Crystal & Case & Method & Result \\
\hline
[Ni(C₆H₅N₃)₂(H₂O)₄]²⁺(aq) & octahedral, triplet, ligand bound by 2 ring N, protonated at ring N ×2; ligand, in any protonation state: benzotriazole & ωB97M-V/SMD//B3LYP-D4 with no outer waters & Wiberg bond index (WBI) for Ni–N(ligand ring) 0.22; Wiberg bond index (WBI) of the Ni–water bond 0.15 \\
P_Ta in ε-TaN(101̄1) (N termination, site depth 0.6 Å) & off-site relaxation of P & rev-vdW-DF2 & nearest-neighbor P–Ta distance 2.48 Å \\